DFT results

We ran r2SCAN meta-GGA on CoCu (space group R$\bar{3}$m) and found that its volume is 11.1 Å³ per atom.
We ran SG4 on the MgYPd$_{4}$Sn$_{2}$(11$\bar{2}$0) surface (space group R$\bar{3}$m) (11.5 Å film) and found that its work function is 3.78 eV.
We ran r2SCAN meta-GGA on substitutional vanadium on the Ti site in ilmenite-type nickel titanium oxide (1 in 8) (remark: not the ground state; doubtful: the run may have ended in a false, metastable or unconverged electronic or spin state) and found that its net spin moment of the cell is 15 μB.
When a neutral Br vacancy (site 2 of 3) in Li3LuBr6 (space group C2) (30-atom cell) is calculated with r2SCAN meta-GGA, the net spin moment of the cell is 1 μB and the largest spin moment on one atom is 0.170 μB.
We ran r2SCAN meta-GGA on a (110) film of Y3ZnGa2 (about 10 Å thick, with In for the outermost Ga) and found that its density of states within about 0.2 eV of the Fermi level is 0.630 states/eV per atom.
We ran r2SCAN meta-GGA on the (100) surface of Hf2CoSn (space group P21/m) (16.3 Å film) and found that its density of states within about 0.2 eV of the Fermi level is 0.689 states/eV per atom.
We ran MACE-MPA-0 (machine-learned potential) on substitutional Sc on the Ti site ($\mathrm{Sc_{Ti}}$) (14-fold site) in Ti$_{5}$Ni$_{3}$ (space group P4/mmm) (1 in 20) and found that its substitution energy is 0.30 eV.
We ran r2SCAN meta-GGA on YCd$_{7}$Se$_{8}$ (space group Fmm2) (close pair) (remark: doubtful) and found that its interaction energy of the pair (negative for attraction) is 0.898 eV.